First-principles data

Calculations on Zn substituting for Cd (site 1 of 6) in Cd6S5Se (space group Cm) (1 in 18) with PET-MAD-S 1.6+D3(BJ) (machine-learned potential) yield a substitution energy of -0.33 eV.

Calculations on a Ga-on-Sn substitution (Ga_Sn) in barium orthostannate (Ba2SnO4) (space group #55) (1 in every 4 substituted) with optB88-vdW (remark: doubtful: it includes the strain energy of another functional's geometry) yield a substitution energy of 1.05 eV.

Calculations on Ag substituting for Ti in HfTiB4 (space group P6/mmm) (1 in 4) with GGA-PBEsol yield a substitution energy of 6.57 eV.

With PET-OMat-S (machine-learned potential), we obtain for Br substituting for Se (site 1 of 2) in Sn4S3Se2Te3 (space group Pm) (1 in 4) (remark: doubtful: it includes the strain energy of another functional's geometry) a substitution energy of -0.60 eV.